Calculated properties

Task: estimate the r2SCAN result for Ba1 O6 Re2 (Pbam).
Answer: magnetic moment per atom 0.00 μ_B/atom

Task: estimate the r2SCAN result for B12 Li1 (I-42m).
Answer: magnetic moment per atom 0.00 μ_B/atom

Q: What does r2SCAN give for Co1 La1 O6 Te1 (P312)?
A: The magnetic moment per atom is 0.00 μ_B/atom.

Task: estimate the r2SCAN result for La1 Na1 O4 Zn2 (P21/c).
Answer: magnetic moment per atom 0.00 μ_B/atom